Task: estimate the DFT (r2SCAN) result for ScNbGe in P4/nmm, #129.
Answer: net magnetic moment 0.21 μB/atom

Task: estimate the r²SCAN+U result for Ba8Mn13Pt3O40 in P2/m, #10 (remark: the magnetic order is undecided).
Answer: net magnetic moment 0.42 μB/atom

Task: estimate the hybrid DFT (HSE06) result for Sr4Ta2O9 in P-3m1, #164.
Answer: net magnetic moment 0.00 μB/atom

Task: estimate the r²SCAN+U result for MnSiTeO6 in P312, #149.
Answer: net magnetic moment 0.00 μB/atom

Task: estimate the DFT (r2SCAN) result for Mn2PdH2 in I4/mmm, #139.
Answer: net magnetic moment 0.00 μB/atom

Task: estimate the HSE06+D3 result for BiCuSCl2 in Cmcm, #63.
Answer: net magnetic moment 0.00 μB/atom

Task: estimate the DFT (r2SCAN) result for SrZnOSe in P63mc, #186.
Answer: net magnetic moment 0.00 μB/atom

Q: What does DFT (r2SCAN) give for Ba2Sr(O2)3 in P-62m?
A: The net magnetic moment is 0.00 μB/atom.

Task: estimate the r²SCAN+rVV10 result for BaCu2SnSe4 in Ama2, #40.
Answer: net magnetic moment 0.00 μB/atom

Task: estimate the DFT (r2SCAN) result for WMnFe in Imma.
Answer: net magnetic moment 0.33 μB/atom

Q: What does DFT (PBE) give for LiSr2Mg2N3 in P63/mmc?
A: The net magnetic moment is 0.00 μB/atom.

Task: estimate the DFT (PBE) result for NpB2 in P6/mmm, #191.
Answer: net magnetic moment 0.00 μB/atom
Experiment gives it a saturation moment per atom of 0.1 μB (AlB2 type, approximate, magnetization).

Q: What does DFT (PBE) give for ScOsB2 in Pnma, #62?
A: The net magnetic moment is 0.00 μB/atom.

Q: What does r²SCAN+rVV10 give for SrCdSb2 in Imm2, #44?
A: The net magnetic moment is 0.00 μB/atom.

Task: estimate the r²SCAN+rVV10 result for BaSbO2Cl in Cmcm, #63.
Answer: net magnetic moment 0.00 μB/atom

Task: estimate the DFT (PBE) result for KTiO(BO3) in P3, #143.
Answer: net magnetic moment 0.00 μB/atom

Q: What does rev-vdW-DF2 give for KMgSb in P4/nmm, #129?
A: The net magnetic moment is 0.00 μB/atom.

Q: What does DFT (PBE) give for Li5SeBr3 in P3m1, #156?
A: The net magnetic moment is 0.00 μB/atom.

Task: estimate the r²SCAN+rVV10 result for Ag2SrSiS4 in I-42m, #121.
Answer: net magnetic moment 0.00 μB/atom

Q: What does DFT (r2SCAN) give for Sc7Pt3 in P63mc, #186?
A: The net magnetic moment is 0.29 μB/atom.

Task: estimate the r²SCAN+U result for Cs2NiF4 in P4/mmm, #123.
Answer: net magnetic moment 0.00 μB/atom

Task: estimate the r²SCAN+rVV10 result for Zr2CBr2 in R-3m, #166.
Answer: net magnetic moment 0.00 μB/atom

Task: estimate the DFT (r2SCAN) result for NaLiCoS2 in P21/c, #14.
Answer: net magnetic moment 0.00 μB/atom

Task: estimate the r²SCAN+rVV10 result for Ag3PS4 in Pmn21, #31.
Answer: net magnetic moment 0.00 μB/atom

Task: estimate the DFT (r2SCAN) result for KPd2SiTe4 in I-42m, #121.
Answer: net magnetic moment 0.00 μB/atom

Task: estimate the DFT (PBE) result for ErAuO in R-3m, #166 (remark: 4f moments left out).
Answer: net magnetic moment 0.00 μB/atom

Q: What does DFT (PBE) give for YIr in P63/mmc?
A: The net magnetic moment is 0.00 μB/atom.

Q: What does DFT (r2SCAN) give for YMnNi in C2/m (remark: the magnetic order is undecided)?
A: The net magnetic moment is 0.00 μB/atom.

Task: estimate the HSEsol result for CsPt2Se2 in R-3m, #166.
Answer: net magnetic moment 0.00 μB/atom

Q: What does DFT (r2SCAN) give for AgBaYSe3 in Cmcm, #63?
A: The net magnetic moment is 0.00 μB/atom.

Q: What does DFT (r2SCAN) give for KH4BO4 in I-4, #82?
A: The net magnetic moment is 0.00 μB/atom.

Task: estimate the r²SCAN+U result for CuCr2O7 in C2, #5.
Answer: net magnetic moment 0.00 μB/atom